Computed values

With DFT-LDA, we obtain for VWSi4 (F222) a density of states within about 0.2 eV of the Fermi level of 0.506 states/eV per atom.
Calculations on TiNbSiGe (Pmmm) (under uniaxial strain of +2% in the [001] direction) with DFT (PBE) yield a density of states within about 0.2 eV of the Fermi level of 0.559 states/eV per atom.
With DFT (PBE), we obtain for Mo3Cr3Si2 (R32) a density of states within about 0.2 eV of the Fermi level of 0.639 states/eV per atom.
With DFT (PBEsol), we obtain for ordered Cd₀.₅Hg₀.₅O (P4/mmm) a density of states within about 0.2 eV of the Fermi level of 0.170 states/eV per atom and a mean Fermi velocity of 3.678 10⁵ m/s.